{"compound": "Sr₂AuGe₃", "space_group": "Fmmm, orthorhombic", "method": "DFT (r2SCAN)", "4d-projected local density of states at the Fermi level per eV per strontium atom": 0.16, "5d-projected local density of states at the Fermi level per eV per gold atom": 0.024, "4s-projected local density of states at the Fermi level per eV per germanium atom": 0.005, "4p-projected local density of states at the Fermi level per eV per germanium atom": 0.12}
{"compound": "FeO(O₂)(SO₄)", "space_group": "P1̄, triclinic", "method": "r2SCAN+rVV10", "3d-projected local density of states at the Fermi level per eV per iron atom": 0.26, "3p-projected local density of states at the Fermi level per eV per sulfur atom": 0.001, "2p-projected local density of states at the Fermi level per eV per oxygen atom": 0.32}
{"compound": "La₁₆Mg₃Ni₄Al", "space_group": "R3m, rhombohedral", "method": "DFT (r2SCAN)", "5d-projected local density of states at the Fermi level per eV per lanthanum atom": 1.13, "4f-projected local density of states at the Fermi level per eV per lanthanum atom": 0.11, "3d-projected local density of states at the Fermi level per eV per nickel atom": 0.38, "3p-projected local density of states at the Fermi level per eV per aluminum atom": 0.53}
{"compound": "La4AsNSe2", "space_group": "P2/m", "method": "r2SCAN+rVV10", "5d-projected local density of states at the Fermi level per eV per lanthanum atom": 0.57, "4f-projected local density of states at the Fermi level per eV per lanthanum atom": 0.086, "4s-projected local density of states at the Fermi level per eV per arsenic atom": 0.002, "4p-projected local density of states at the Fermi level per eV per arsenic atom": 0.078, "2p-projected local density of states at the Fermi level per eV per nitrogen atom": 0.040, "4p-projected local density of states at the Fermi level per eV per selenium atom": 0.063}
{"compound": "Nb₂CoNi₃", "space_group": "P6₃/mmc, hexagonal", "method": "DFT (r2SCAN)", "4d-projected local density of states at the Fermi level per eV per niobium atom": 1.78, "3d-projected local density of states at the Fermi level per eV per cobalt atom": 0.94, "3d-projected local density of states at the Fermi level per eV per nickel atom": 0.84}
{"compound": "Sr₃Ni₂", "space_group": "Cmmm, orthorhombic", "method": "DFT (r2SCAN)", "4d-projected local density of states at the Fermi level per eV per strontium atom": 0.40, "3d-projected local density of states at the Fermi level per eV per nickel atom": 0.52}
{"compound": "Mn₃Ni", "space_group": "P4/mmm, tetragonal", "method": "DFT (r2SCAN)", "3d-projected local density of states at the Fermi level per eV per manganese atom": 0.42, "3d-projected local density of states at the Fermi level per eV per nickel atom": 0.82}
{"compound": "Ca₆Au₂NS", "space_group": "P2₁/c, monoclinic", "method": "r2SCAN+rVV10", "3d-projected local density of states at the Fermi level per eV per calcium atom": 0.52, "5d-projected local density of states at the Fermi level per eV per gold atom": 0.033, "2p-projected local density of states at the Fermi level per eV per nitrogen atom": 0.24, "3p-projected local density of states at the Fermi level per eV per sulfur atom": 0.13}
{"compound": "ZrCoZn₄", "space_group": "Pmma, orthorhombic", "method": "DFT (r2SCAN)", "4d-projected local density of states at the Fermi level per eV per zirconium atom": 0.65, "3d-projected local density of states at the Fermi level per eV per cobalt atom": 0.76, "3d-projected local density of states at the Fermi level per eV per zinc atom": 0.009}
{"compound": "MgAu₄ZnAl₂", "space_group": "R3̄m, rhombohedral", "method": "DFT (r2SCAN)", "5d-projected local density of states at the Fermi level per eV per gold atom": 0.060, "3d-projected local density of states at the Fermi level per eV per zinc atom": 0.006, "3p-projected local density of states at the Fermi level per eV per aluminum atom": 0.32}
{"compound": "LaPdCu₄", "space_group": "P6̄m2, hexagonal", "method": "DFT (r2SCAN)", "5d-projected local density of states at the Fermi level per eV per lanthanum atom": 0.86, "4f-projected local density of states at the Fermi level per eV per lanthanum atom": 0.054, "4d-projected local density of states at the Fermi level per eV per palladium atom": 0.19, "3d-projected local density of states at the Fermi level per eV per copper atom": 0.12}
{"compound": "Ag₂Au₂In", "space_group": "C2/c, monoclinic", "method": "DFT (r2SCAN)", "4d-projected local density of states at the Fermi level per eV per silver atom": 0.051, "5d-projected local density of states at the Fermi level per eV per gold atom": 0.077, "5s-projected local density of states at the Fermi level per eV per indium atom": 0.13, "5p-projected local density of states at the Fermi level per eV per indium atom": 0.46}